According to HSE, Mg2Cd4SeS3Te2 (P1) (remark: doubtful: it includes the strain energy of another functional's geometry) has a ΔE_mix vs. Imm2 MgCd₂S₂Te and Imm2 MgCd₂Se₂Te of 1.453 meV atom⁻¹.

According to r²SCAN+rVV10, Ni₂ZrP₂ (I4/mmm, no. 139) (biaxial ε_∥ = +1%, (100) plane) has an electronic density of states near the Fermi level (within about 0.2 eV) of 0.361 states/eV per atom, a strain energy of 2.881 meV atom⁻¹ and a ⟨σ_∥⟩ (tension positive) of 3.369 GPa.

At the HSE level, Rb4BeAs2 (R-3m) (on the lattice of Cs4BeAs2) shows a calculated energy gap of 1.1 eV.

At the GGA-PBEsol level, ZnPt₃Y₂ (R3̄m, no. 166) shows a frequency of the lowest Γ-point optical mode (negative values denote imaginary frequencies) of 46.48 1/cm, an ab-plane electron-phonon resistivity at room temperature of 36.81 micro-ohm cm, a phonon-limited electrical resistivity ρ_c at room temperature of 15.91 micro-ohm cm, an EPC constant λ of 0.355 and a mean free path of electrons at room temperature of 6.283 nm.

According to optPBE-vdW, PtTiCuAl (P42/mmc) has a heat of formation of -0.5 eV/atom.

At the r²SCAN level, In₂CS (I4̄2d, no. 122) shows a heat of formation of 0.0 eV/atom.

According to GGA-PBEsol, CuIn (P6₃/mmc, no. 194) (under 5 GPa pressure) has a calculated energy gap of 0.0 eV.

At the MACE-MPA-0 (machine-learned potential) level, Z phase (CrTaN) shows a Hill-averaged shear modulus G_H of 122.4 GPa, an E_Hill of 318.6 GPa, a single-crystal elastic constant C11 of 501.4 GPa, a single-crystal elastic constant C12 of 230.8 GPa, a single-crystal elastic constant C13 of 167.7 GPa and a single-crystal elastic constant C33 of 339.3 GPa.